Computed values

Formula; Method; Remark; Dens. [g/cm³]
amorphous Ge36Te14S50 (at.%); r2SCAN+rVV10; a learned potential made the glass; 3.52